Calculated properties

thermal atomic layer deposition of HfSi on the silicon-terminated HfSi(210) surface (lattice parameters b < c < a) using HfF$_{4}$ followed by Si$_{2}$H$_{6}$, doses: 10 Pa for 2 s then 100 Pa for 10 s, with 5 s purges
functional: a mean-field microkinetic model on rev-vdW-DF2 (worse than guessing on published processes)
remark: this model missed its lab check; some by-products' volatility is assumed; no growth of HfSi; that may be false, as this functional puts deposition too far uphill; growth may be false, as a reactant would probably just condense
net growth per cycle (GPC) of Hf at 100 °C: 0.00 atoms/nm²
net growth per cycle (GPC) of Si at 100 °C: 0.00 atoms/nm²
net growth per cycle (GPC) of Hf at 200 °C: 0.00 atoms/nm²
net growth per cycle (GPC) of Si at 200 °C: 0.00 atoms/nm²

thermal ALD of HfN on Hf/N-terminated HfN(100) from Hf(N(CH3)2)3Cp, then (CH3)2NNH2, doses: 10 Pa for 2 s then 100 Pa for 10 s, with 5 s purges
functional: a mean-field microkinetic model on RPBE//rev-vdW-DF2 (worse than guessing on published processes)
remark: this model missed its lab check; the model lacks some of a nitride's states, so a lack of growth may be false; growth from the precursor alone may be false; the model has no sink for the precursor's carbon, so any that stays limits growth; saturation is unsure, as dense layers rebuild the surface; no growth of HfN; that may be false, as this functional puts deposition too far uphill
net growth per cycle (GPC) of Hf at 400 °C: 0.00 atoms/nm²
net growth per cycle (GPC) of N at 400 °C: 0.00 atoms/nm²